First-principles data

According to DD-RSH-CAM, the Sn_Cd defect in ordered Mg0.75Cd0.25Te [P-43m] (ordered phase of the alloy) has a d_min(Sn–Te), q = +2 of 2.76 Å, an off-center distance of the Sn dopant, charge state +2 of 0.01 Å, a d_min(Sn–Te), q = +1 of 2.89 Å, an off-center distance of the Sn dopant, charge state +1 of 0.02 Å, a d_min(Sn–Te), q = 0 of 3.04 Å and an off-center distance of the Sn dopant, charge state 0 of 0.04 Å.

At the DD-RSH-CAM level, the Sn_Te defect in rhombohedral Bi2Te3 (at the 6c lattice site, which has 3 bismuth and 2 tellurium atoms as neighbours (mean distance 3.36 Å)) (remark: this charge state isn't settled) shows a d_min(Sn–Te), q = +4 of 2.85 Å, an off-center distance of the Sn dopant, charge state +4 of 1.88 Å, a d_min(Sn–Te), q = +3 of 2.94 Å, an off-center distance of the Sn dopant, charge state +3 of 1.17 Å, a d_min(Sn–Te), q = +2 of 2.94 Å and an off-center distance of the Sn dopant, charge state +2 of 1.04 Å.